First-principles data

platinum adatom on graphene, without surface reaction by r²SCAN+rVV10 (remark: this method missed its lab check) -> −E_ads, relative to the free atom (positive for stable adsorption) 1.74 eV
isolated Al atom on H–Si(111) with one H bonded to every outermost Si atom, without surface reaction by HSE06+D3(BJ)//r²SCAN+rVV10 (remark: the same calculation in r2SCAN+rVV10 missed its lab check; the program warned about an electronic state) -> −E_ads, relative to the free atom (positive for stable adsorption) 1.05 eV